Calculated properties

1. GaCo2Ge (P4/mmm, no. 123): r²SCAN magnetic moment 0.4 Bohr magnetons per atom
2. PrAuAl (Pnma): r²SCAN compression modulus 84 GPa
3. IrCoZr2As2 (Pm, no. 6): r²SCAN electron mass parallel to the a-axis 1.5 m₀, conduction-band effective mass along b 2.6 m₀, electron effective mass perpendicular to the ab plane 17 m₀
4. Al12Ir7La2 (P-6, no. 174): r²SCAN density of states at the Fermi level 0.20 per eV per atom
5. InCuSiS4 (I-4, no. 82): r²SCAN effective mass of holes in the a–b plane 2.2 m₀, hole effective mass along the c axis 1.6 m₀
6. Ni13Dy4C4 (Cmmm, no. 65): r²SCAN volume 13 Å³/atom
7. Ni4MgCa2Sb3 (P-4m2, no. 115): r²SCAN colour parameter L* 73, CIELAB a* 3, colour coordinate b* 8, C* (CIELAB color) 8
8. Cu2TiP (I41/amd, no. 141): r²SCAN avg. Bader charge (Ti) 1.40 e, avg. Bader charge (Cu) 0.02 e, avg. Bader charge (P) -1.45 e
9. BiZrHfP (P-6m2, no. 187): r²SCAN Hf–P nearest-neighbor distance 2.57 Å, Zr–P nearest-neighbor distance 2.61 Å, Hf–Bi nearest-neighbor distance 3.01 Å, Zr–Bi nearest-neighbor distance 3.03 Å
10. Li3N2H3 (Pm, no. 6): r²SCAN avg. Bader vol. (Li) 3.3 Å³, avg. Bader vol. (N) 21.1 Å³, avg. Bader vol. (H) 4.3 Å³
11. K2PaNpN4 (P2/m): r²SCAN density of states effective mass for electrons 3.9 m₀, effective density of states in the conduction band at 300 K 1.9e+20 cm^-3, energy offset of the next same-spin conduction band 0.03 eV, energy separation to the opposite-spin conduction band minimum 0.36 eV, hole effective mass mh* 9.3 m₀, hole density-of-states effective mass 7.3 m₀
12. C3H5ClN2O (P21/c): r2SCAN+rVV10 elastic stiffness constant C44 10.9 GPa, elastic stiffness constant C55 11.9 GPa, elastic stiffness constant C66 8.0 GPa, elastic stiffness constant C15 -1.9 GPa, elastic stiffness constant C25 1.7 GPa, elastic stiffness constant C35 -9.0 GPa